CuCoBC (space group Amm2) / DFT-LDA / volume per atom 7.9 Å^3/atom
Hf3CN2 (space group P21/m), -2% biaxial strain in the (001) plane / PET-OMAD-S (machine-learned potential) / volume per atom 11.4 Å^3/atom
ordered Sn0.25Si0.75O2 (space group Immm) / GGA-PBEsol / volume per atom 9.0 Å^3/atom
strontium cobalt vanadium oxide SrCo2V2O8 (space group R-3) / PBE+U / volume per atom 12.7 Å^3/atom
intermetallic Ag3Cu3Sn2 (space group Amm2), +1.6% biaxial strain in the (001) plane / GGA-PBEsol / volume per atom 16.4 Å^3/atom
potassium zirconium molybdenum sulfide K2ZrMoS6 (space group P4/mmm), at 6 GPa / PET-OMAD-S (machine-learned potential) / volume per atom 21.3 Å^3/atom
SnSi2 (space group P3m1), -3.6% biaxial strain in the (0001) plane / GGA-PBE / volume per atom 23.8 Å^3/atom
mercury magnesium sulfide HgMg2S3 (space group P63mc) / RPBE / volume per atom 25.3 Å^3/atom